Simulation summary

Calculations on a surface Si atom (bonded to H and 3 N; 0.2 Å below the adsorbate-free surface's top heavy atom) beside reacted SiH3(NMe2) (split into C2H8NSi (on N and Si) and H (on Si)) on bare β-Si3N4(0001) (coverage 0.67 per nm²) with PBEsol ΔSCF on r2SCAN+rVV10 geometries (remark: its lab check passed, but had no case like this; the surface is metastable, as it has a lower form; other products may be lower) yield a Si 2p3/2 binding energy (referenced to the vacuum level of the adsorbate-free surface, calibrated to one measured line) of 107.11 eV and a ΔE_B(Si 2p3/2) relative to the substrate line of 0.38 eV.
With HISS, we obtain for substitutional F on the O site in amorphous In-Ga-O (In:Ga = 1:5) (at an O site originally bonded to Ga at 1.84 Å, Ga at 1.84 Å, Ga at 1.92 Å, Fermi level at the conduction band minimum, against ½F2 and ½O2) (remark: a learned potential made the glass; not checked against measurements; one site in one model; it settled at another place or with other bonds; includes a lasting rearrangement of the glass) a charged-state formation energy (q = +1) of 0.44 eV.
Calculations on an O atom (bonded to 3 Ga; 3.57 Å from the defect) at interstitial H (charge -1; as a hydroxyl; nearest metals Ga at 2.3 Å, Zn at 2.4 Å, Ga at 2.5 Å, Ga at 2.5 Å and Zn at 2.7 Å) in amorphous gallium zinc oxide with an atomic Ga:Zn ratio of 2:1 with r2SCAN (remark: not checked against measurements; a learned potential made the glass; metals trap two of the electrons; includes a lasting rearrangement of the glass; without the cell's charged background, about 0.2 eV higher per unit of positive charge; with the core hole its sign may differ) yield an initial-state O 1s binding energy relative to the average for oxygen in the defect-free film of 0.86 eV and an initial-state O 1s core-level binding energy shift relative to the same atom in the defect-free structure of 0.17 eV.
With LAK ΔSCF on r2SCAN geometries, we obtain for a Ga atom (neighbours O at 1.80, 1.84, 1.87 and 1.98 Å; nearest metal Zn at 2.89 Å) in amorphous InGaZnO_x (In/Ga/Zn molar ratio 2/1/2) (defect-free, quenched sample 6) (remark: not checked against measurements; a learned potential made the glass) a Ga 2p core-level shift (CLS) from the mean Ga binding energy in the pristine film of 0.17 eV.
With HSE06, we obtain for a C dangling bond (backed by three Si, a C adatom over a second-layer C) with added H near the interface of nitrided SiO2 on the polar faces of 4H-SiC (0.4 Å into the amorphous SiO2 from interface 1, the Si face, (0001), of 4H-SiC against nitrided SiO2) (remark: one site in one model; a lower structure may be missing; the defect moves or rebonds away from this site; this method missed its lab check) a binding energy of H relative to a free H atom (positive if bound), charge state +1 before and after binding of 2.30 eV.
Calculations on a Cl atom (bonded to 3 Ta of the surface; one of 2 alike) of reacted SiH2Cl2 (split into SiH (on Ta), H (on Ta) and 2 × Cl (on Ta)) on adsorbate-free Ta(110) (coverage 0.81 per nm²) with RPBE ΔSCF on r2SCAN+rVV10 geometries (remark: not checked against measurements; other products may be lower) yield a Cl 2p3/2 binding energy shift relative to Cl bonded to Si in gas-phase SiH2Cl2 (work function of the adsorbate-free surface added) of -2.20 eV.
Calculations on the Lu_{Hf}-Li_{i} associate in monoclinic HfO2 [P21/c] (charge +1, spin 1/2, about C1 symmetry, nucleus: Hf with 7 O at 2.04 to 2.22 Å, 2.14 Å from the atom with the most spin) with DD-PBE0 on HSE06 geometries yield a Voronoi atomic spin population ρ of -0.014 electrons.
With PBEsol ΔSCF on HSE06 geometries, we obtain for an O atom (bonded to 2 Si at 1.61 to 1.64 Å with an angle of 152°; 3.4 Å from the defect's centre; 0.6 Å into the amorphous Si4O5N2 from the interface) at an O vacancy with added H (charge +1; 0.1 Å into the Si from the interface) in a stack of Si(001)–Si4O5N2 interface (remark: atoms' shifts narrowly missed their lab check; one small model of the interface) a ΔBE(O 1s) vs. the interior mean of defect-free amorphous Si4O5N2 of -0.19 eV, an initial-state part of ΔE_B(O 1s) w.r.t. the mean E_B of interior sites in amorphous Si4O5N2 with the defect absent of 0.73 eV and a final-state shift ΔE_FS(O 1s) vs. the mean line inside a-Si4O5N2 without the defect of -0.92 eV.
Calculations on aqueous-phase oxidation of the Ge-Ge bond of Ge(GeH3)3-GeH3 (Ge cluster model) by PAA + HF (3 further explicit waters, etchant at 1 mol/L, its parts already together, one-step oxidation) with r2SCAN-D4/SMD//B3LYP-D4 (remark: this method missed its lab check; B3LYP-D4 and ωB97M-V disagree, so the saddle may be misplaced; ωB97M-V's barriers for Ge and SiGe are far above those from measured etch rates) yield an effective activation Gibbs energy at 25 °C (maximum rise above the lowest preceding minimum, reactants included) of 98.8 kJ/mol and a log10 k (Eyring, per bond, k in s⁻¹, 25 °C, 1 M preassociated etchant) of -4.5.
Calculations on the aqueous oxidation of the Ga-As bond of Ga(OH)2(H2O)-AsH2 (a cluster model of GaAs) by H2O2 (6 further explicit waters, etchant at 1 mol/L, multistep oxidation) with ωB97M-V/SMD//B3LYP-D4 (remark: this method missed its lab check; the change with temperature is unreliable; probably too high, as this functional overestimates saddles with a long O-O bond; the metal has fewer neighbors than in many solids, so may react far more easily than its film; the metal may hold too few waters; ωB97M-V's barriers on metals are below measured ones) yield an effective activation Gibbs energy at 80 °C (maximum rise above the lowest preceding minimum, reactants included) of 120.6 kJ/mol and a log₁₀(k_TST/s⁻¹) per bond (80 °C, [etchant] = 1 M) of -5.0.
With rev-vdW-DF2, we obtain for BN [P63/mmc] (layered hexagonal structure, in shear on (10-10) along [-12-10], other stresses relaxed) (remark: the same calculation in r2SCAN+rVV10 missed its lab check; in r2SCAN+rVV10 an instability sets in before the peak) a theoretical shear strength at the first true-stress peak of 90.4 GPa.
With HSE06, we obtain for H_i defect in amorphous In-Ga-Zn oxide, cation ratio In:Ga:Zn = 1:2:1 (171-atom sample no. 8, Fermi level at the conduction band minimum, against ½H2) (remark: a learned potential made the glass; the activation energy is too high, to judge by measurements) a combined formation (lowest) and long-range migration energy, E_f + E_b, in the +1 charge state of 0.41 eV.